* SnO2 [#136], rutile-type, [010] shear of (001) planes, otherwise stress-free: HSE06 on r2SCAN geometries (remark: the same calculation in r2SCAN missed its lab check) τ_ideal (est. at r2SCAN γ_peak) 27.8 GPa
* NiGe [#62], MnP-type cell with c > a > b, [100] shear loading on (010), otherwise stress-free: DFT (r2SCAN) (remark: this method missed its lab check) theoretical strength in shear τ_th (first local maximum of the Cauchy stress) 15.0 GPa, ratio of ideal shear strength to shear modulus 0.127
* CoFe [#221], under (112)[-1-11] shear, all other stress components relaxed: RPBE (remark: the same calculation in PBEsol missed its lab check) theoretical strength in shear τ_th (first local maximum of the Cauchy stress) 7.43 GPa
* TiAl [#123], L1₀, (111)[11-2] shear, other stresses relaxed: DFT-PBEsol (remark: the same calculation in r2SCAN missed its lab check; in r2SCAN an instability sets in before the peak) theoretical strength in shear τ_th (first local maximum of the Cauchy stress) 5.71 GPa
* RuSi [#221], under (110)[1-11] shear, all other stress components relaxed: RPBE (remark: the same calculation in r2SCAN missed its lab check; in r2SCAN an instability sets in before the peak) theoretical strength in shear τ_th (first local maximum of the Cauchy stress) 16.2 GPa
* NaCl [#225], under (001)[110] shear, all other stress components relaxed: DFT (r2SCAN) (remark: this method missed its lab check) theoretical strength in shear τ_th (first local maximum of the Cauchy stress) 2.76 GPa, ratio of ideal shear strength to shear modulus 0.191
* Pd [#225], under (111)[-1-12] shear, all other stress components relaxed: RPBE (remark: the same calculation in r2SCAN missed its lab check; in r2SCAN an instability sets in before the peak) theoretical strength in shear τ_th (first local maximum of the Cauchy stress) 6.12 GPa
* Ge [#227], ordered alloy with Sn substituting for 1 of 8 Ge atoms, electrically neutral P-43m cell of Ge7Sn, shear loading along [11-2] on (111), fully relaxed apart from the imposed shear: DFT (r2SCAN) (remark: not checked against measurements; earlier instabilities weren't tested) theoretical strength in shear τ_th (first local maximum of the Cauchy stress) 5.25 GPa, engineering shear strain γ_m corresponding to the stress maximum 28 %, solute-induced relative change in the ideal shear strength (ISS) of the host -15.5 %